Calculated properties

* amorphous mixed oxide of indium, gallium and zinc in the atomic proportions 3:1:2, O atom (bonded to 2 In and 1 Zn at 1.92 to 2.10 Å), melt-quench model no. 1, without defects: r²SCAN (remark: such values missed their lab check; a learned potential made the glass) C_Q (e²qQ/h) of ¹⁷O 4.09 MHz, quadrupole asymmetry parameter η 0.34
* amorphous mixed oxide of indium, gallium and zinc in the atomic proportions 2:2:1, Zn atom (bonded to 4 O at 1.93 to 2.08 Å), melt-quench model no. 7, without defects: HSE06 on r2SCAN geometries (remark: such values missed their lab check; a learned potential made the glass) electric quadrupole interaction constant C_Q(⁶⁷Zn) 16.6 MHz